Compound & Symmetry & Functional & Remark & Excess enthalpy over a mechanical mixture of F$\bar{4}$3m InSb and F$\bar{4}$3m InAs [meV atom⁻¹] \\
\hline
In$_{4}$Sb$_{3}$As & P$\bar{4}$3m, no. 215 & HSEsol & doubtful: it includes the strain energy of another functional's geometry & 14.31 \\
In$_{2}$SbAs & P$\bar{4}$m2, no. 115 & PBEsol & doubtful: it includes the strain energy of another functional's geometry & 21.27 \\